Task: estimate the transition-state theory on r²SCAN+rVV10 (no better than guessing on published processes) result for the initial uptake of tetrakis(tert-butoxo)hafnium with no inhibitor on bare Cu(111) versus 4H-SiC(0001), with one H on each top Si atom (p_precursor = 10 Pa) (remark: this method missed its lab check on sticking probabilities; first steps on ideal surfaces, not a film's selectivity; the limits are for a further step that takes 1 s or no time; this approach missed its lab check on selectivity; uptake on H-terminated SiC is rough).
Answer: lower limit of the decadic logarithm of the Cu(111)/H-terminated SiC uptake rate ratio at 350 °C 19.9 and upper-bound log10 uptake-rate ratio, Cu(111) to H-terminated SiC, at 350 °C 23.5